DFT results

MgHgS2 (Pna21) was studied in r²SCAN, where its rms displacement along one axis at 0 K (Mg) equals 0.061 Å, its rms displacement along one axis at 0 K (Hg) equals 0.046 Å and its rms displacement along one axis at 0 K (S) equals 0.054 Å. The 193Ir Mössbauer spectrum of Hf3Zr3IrSb2 (hafnium zirconium iridium antimonide) (P-62m) was studied in r²SCAN, where its quadrupole splitting (Ir) equals 6.53 mm/s, its field gradient Vzz (Ir) equals 42.4 ×10²¹ V/m² and its field gradient's asymmetry (Ir) equals 0.00. Within r²SCAN with spin–orbit coupling, the Mg-Zr-Fe compound Mg3ZrFe8 (R3m) is found to have a magnetic anisotropy constant of -0.30 MJ/m³ and a magnetic anisotropy energy of -0.041 meV per magnetic atom. Within HSE06 with spin–orbit coupling, BiScS3 (bismuth scandium sulfide) (P2_1/m) is found to have a undoped conductivity over relaxation time (best conducting, 600 K) of 1.6e-05 ×10¹⁸ per Ω m s, a undoped conductivity over relaxation time (second, 600 K) of 1.2e-05 ×10¹⁸ per Ω m s and a undoped conductivity over relaxation time (third, 600 K) of 3e-06 ×10¹⁸ per Ω m s. YAuGa5 (P4/mmm) was studied in r²SCAN, where its field gradient Vzz (Au) equals 1.38 ×10²¹ V/m², its field gradient's asymmetry (Au) equals 0.00, its quadrupole coupling size (Au) equals 18.2 MHz and its highest NQR line (Au) equals 9.12 MHz. Holes in LaBiO3 (lanthanum bismuth oxide) (R3c) was studied in HSE06 with spin–orbit coupling, where its highest power factor over relaxation time (300 K) equals 14 ×10¹⁰ W/(m K² s), its highest power factor over relaxation time (600 K) equals 20 ×10¹⁰ W/(m K² s) and its highest power factor over relaxation time (900 K) equals 19 ×10¹⁰ W/(m K² s). Electrons in ThPSe (P4/nmm) was studied in r²SCAN with spin–orbit coupling (remark: The undoped crystal's own electrons and holes change the coefficient by 10 μV/K or more up to 10²¹ per cm³ at 300 K, up to 10²¹ at 600 K and up to 10²¹ at 900 K, and the second set's often at heavier doping and lower temperature too. Those values, of which some even have their sign reversed, hang on the overlap, and on giving electrons and holes the same relaxation time. r2SCAN can close a real gap), where its Seebeck coefficient at 300 K (doping 1e+18 per cm³) equals 0 μV/K, its Seebeck coefficient at 300 K (doping 1e+19 per cm³) equals 0 μV/K, its Seebeck coefficient at 300 K (doping 1e+20 per cm³) equals 0 μV/K and its Seebeck coefficient at 300 K (doping 1e+21 per cm³) equals 0 μV/K. Within r²SCAN, La6Sn2Si (lanthanum tin silicide) (Amm2) is found to have a field gradient Vzz (Sn) of 3.81 ×10²¹ V/m², a field gradient's asymmetry (Sn) of 0.92, a field gradient Vzz (Si) of 2.37 ×10²¹ V/m² and a field gradient's asymmetry (Si) of 0.25. the V-Mo-Fe compound V5Mo4Fe (P4/mmm) was studied in r²SCAN with spin–orbit coupling, where its orbital moments (spins along c, Fe) equals 0.047 μB and its orbital moments (spins along a, Fe) equals 0.049 μB. Y8C5 (C2/m) was studied in r²SCAN, where its magnetic moment equals 0.00 μB per atom. Within r²SCAN with spin–orbit coupling, the Sc-Fe-Co compound Sc2Fe3Co (R-3m) is found to have a magnetic anisotropy constant of 0.044 MJ/m³ and a magnetic anisotropy energy of 0.0059 meV per magnetic atom. Antisite La on the Al sublattice in rhombohedral LAO (in the growth that favours it most) was studied in r²SCAN with HSE06 band edges, where its formation energy with Fermi level in mid gap equals 5.56 eV. Within r²SCAN, the 4H-SiC/a-Sc0.9Ga0.1O1.5 interface (remark: a learned potential made the glass) is found to have an insulator density of 3.797 g/cm³ and an insulator's optical permittivity of 4.108. Within r²SCAN, the Ir-Pd-In compound IrPd3In4 (P4/mmm) is found to have a field gradient Vzz (Ir) of 1.54 ×10²¹ V/m², a field gradient's asymmetry (Ir) of 0.00, a quadrupole coupling size (Ir) of 30.4 MHz and a highest NQR line (Ir) of 15.2 MHz. Within HSE06 with spin–orbit coupling, Zr3AlC2 MAX phase is found to have a undoped conductivity over relaxation time (c, 300 K) of 81 ×10¹⁸ per Ω m s, a undoped conductivity over relaxation time (c, 600 K) of 86 ×10¹⁸ per Ω m s and a undoped conductivity over relaxation time (c, 900 K) of 91 ×10¹⁸ per Ω m s. the Ni-Pt-Cu compound Ni5Pt2Cu2 (C2/m) was studied in r²SCAN with spin–orbit coupling, where its magnetic anisotropy constant equals 1.04 MJ/m³, its magnetic anisotropy energy equals 0.14 meV per magnetic atom, its magnetic anisotropy field equals 5.6 T, its magnetic hardness parameter equals 2.47 and its bound on the energy product equals 43 kJ/m³.